We ran r²SCAN on TiBi2 (space group Fddd) and found that its rigidity modulus is 38.8 GPa, its modulus of elasticity in tension is 99.9 GPa, its lateral contraction ratio ν is 0.29, its density is 10.6 g/cm³, its inverse volume compressibility is 78.2 GPa and its universal elastic anisotropy (AU) is 0.28.

We ran r²SCAN on Zr5Ga3S (space group P63/mcm) and found that its rigidity modulus is 79.2 GPa, its modulus of elasticity in tension is 196 GPa, its lateral contraction ratio ν is 0.24, its density is 6.68 g/cm³, its inverse volume compressibility is 123 GPa and its universal elastic anisotropy (AU) is 0.03.

We ran r²SCAN+U on Fe2Pt2O7 (space group Fd-3m) and found that its rigidity modulus is 110 GPa, its modulus of elasticity in tension is 283 GPa, its lateral contraction ratio ν is 0.29, its density is 8.90 g/cm³, its inverse volume compressibility is 228 GPa and its universal elastic anisotropy (AU) is 0.23.

When TaNbSe (space group P4/nmm) is calculated with r²SCAN+rVV10, the rigidity modulus is 53.3 GPa, the modulus of elasticity in tension is 132 GPa, the lateral contraction ratio ν is 0.24, the density is 10.4 g/cm³, the inverse volume compressibility is 65.2 GPa and the universal elastic anisotropy (AU) is 2.8.

When Sb2Si3O9 (space group P63/m) is calculated with r²SCAN+rVV10, the rigidity modulus is 43.2 GPa, the modulus of elasticity in tension is 101 GPa, the lateral contraction ratio ν is 0.17, the density is 4.18 g/cm³, the inverse volume compressibility is 49.4 GPa and the universal elastic anisotropy (AU) is 0.69.

We ran r²SCAN+rVV10 on Bi2Ge2Se5 (space group P-3m1) and found that its rigidity modulus is 26.3 GPa, its modulus of elasticity in tension is 64.8 GPa, its lateral contraction ratio ν is 0.23, its density is 6.83 g/cm³, its inverse volume compressibility is 38.3 GPa and its universal elastic anisotropy (AU) is 1.1.

We ran r²SCAN on HfGeF6 (space group Fm-3m) and found that its rigidity modulus is 17.7 GPa, its modulus of elasticity in tension is 48.7 GPa, its lateral contraction ratio ν is 0.38, its density is 3.98 g/cm³, its inverse volume compressibility is 65.0 GPa and its universal elastic anisotropy (AU) is 8.5.

We ran r²SCAN on Zr13Ti2 (space group P-1) and found that its rigidity modulus is 50.6 GPa, its modulus of elasticity in tension is 130 GPa, its lateral contraction ratio ν is 0.28, its density is 6.33 g/cm³, its inverse volume compressibility is 98.8 GPa and its universal elastic anisotropy (AU) is 0.23.

When Ba7Pd(BO3)6 (space group R-3) is calculated with r²SCAN, the rigidity modulus is 30.6 GPa, the modulus of elasticity in tension is 80.3 GPa, the lateral contraction ratio ν is 0.31, the density is 5.02 g/cm³, the inverse volume compressibility is 68.5 GPa and the universal elastic anisotropy (AU) is 0.15.

When Ba4N12Te (space group R-3) is calculated with r²SCAN, the rigidity modulus is 18.9 GPa, the modulus of elasticity in tension is 47.2 GPa, the lateral contraction ratio ν is 0.25, the density is 4.14 g/cm³, the inverse volume compressibility is 29.9 GPa and the universal elastic anisotropy (AU) is 0.45.

When TiCoPdCu (space group P4mm) is calculated with r²SCAN, the rigidity modulus is 68.4 GPa, the modulus of elasticity in tension is 181 GPa, the lateral contraction ratio ν is 0.32, the density is 8.68 g/cm³, the inverse volume compressibility is 167 GPa and the universal elastic anisotropy (AU) is 1.7.

We ran r²SCAN on AlTi2V2N3 (space group P63/mmc) and found that its rigidity modulus is 153 GPa, its modulus of elasticity in tension is 370 GPa, its lateral contraction ratio ν is 0.21, its density is 5.14 g/cm³, its inverse volume compressibility is 211 GPa and its universal elastic anisotropy (AU) is 0.01.